Simulation summary

According to HSE06 on r²SCAN geometries, an O atom (bonded to 3 In and 1 Zn; 2.86 Å from the defect) at interstitial H (charge -1; as H on metal; nearest metals In at 1.8 Å, Ga at 2.2 Å, Zn at 2.3 Å, In at 3.1 Å and In at 3.3 Å) in amorphous In-Ga-Zn oxide (In:Ga:Zn = 3:1:2) (remark: such values missed their lab check; a learned potential made the glass; usually not the lowest form at this charge) has a NQCC C_Q for ¹⁷O of 2.52 MHz.
At the HSE06 on r²SCAN geometries level, an O atom (bonded to 2 In and 1 Zn; 3.30 Å from the defect) at an O vacancy (charge 0; the missing O was bonded to 1 In, 1 Ga and 2 Zn; nearest metals Ga at 1.7 Å, In at 1.8 Å, Zn at 1.9 Å, Zn at 2.8 Å and Zn at 2.9 Å) in amorphous In-Ga-Zn oxide (In:Ga:Zn = 5:1:6) (remark: such values missed their lab check; a learned potential made the glass) shows a NQCC C_Q for ¹⁷O of 4.18 MHz.
At the r²SCAN with semicore states level, an O atom (bonded to 2 In and 1 Ga at 1.84 to 2.12 Å) in a-InGaZnO4 (quenched sample no. 2, free of defects) (remark: such values missed their lab check; a learned potential made the glass) shows a NQCC C_Q for ¹⁷O of 5.23 MHz.
At the HSE06 on r²SCAN geometries level, an O atom (bonded to 2 In and 2 Zn; 3.37 Å from the defect) at an O vacancy (charge 0; the missing O was bonded to 4 Zn; nearest metals Zn at 1.5 Å, Zn at 1.9 Å, Zn at 2.2 Å, Zn at 2.3 Å and Zn at 3.3 Å) in a-InZnO (In:Zn = 1:3) (remark: such values missed their lab check; a learned potential made the glass; includes a lasting rearrangement of the glass) shows a NQCC C_Q for ¹⁷O of -0.80 MHz.
At the HSE06 on r²SCAN geometries level, an O atom (bonded to 2 Ga and 2 Zn at 1.90 to 2.20 Å) in amorphous mixed oxide of indium, gallium and zinc in the atomic proportions 1:3:6 (quenched sample no. 2, free of defects) (remark: such values missed their lab check; a learned potential made the glass) shows a NQCC C_Q for ¹⁷O of 3.33 MHz.
At the HSE06 on r²SCAN geometries level, an O atom (bonded to 3 In; 3.01 Å from the defect) at interstitial H (charge +1; as a hydroxyl; nearest metals In at 2.5 Å, In at 2.6 Å, In at 2.8 Å, In at 2.9 Å and In at 2.9 Å) in a-InGaO (In:Ga = 3:1) (remark: such values missed their lab check; a learned potential made the glass) shows a NQCC C_Q for ¹⁷O of 5.42 MHz.
According to HSE06 on r²SCAN geometries, an O atom (bonded to 4 Zn; to 5 Zn without the defect; 2.55 Å from the defect) at an O vacancy (charge +2; the missing O was bonded to 4 Zn; nearest metals Zn at 2.1 Å, Zn at 2.5 Å, Zn at 2.6 Å, Zn at 2.7 Å and Zn at 3.7 Å) in a-InZnO (In:Zn = 1:5) (remark: such values missed their lab check; a learned potential made the glass; includes a lasting rearrangement of the glass) has a NQCC C_Q for ¹⁷O of 4.11 MHz.
At the LAK on r²SCAN geometries level, an O atom (bonded to 3 Ga; 2.95 Å from the defect) at an O vacancy (charge 0; the missing O was bonded to 3 Ga; nearest metals Ga at 1.5 Å, Ga at 1.6 Å, Ga at 2.2 Å, Ga at 3.4 Å and Ga at 3.5 Å) in a-Ga2O3 (remark: such values missed their lab check; a learned potential made the glass) shows a NQCC C_Q for ¹⁷O of 5.55 MHz.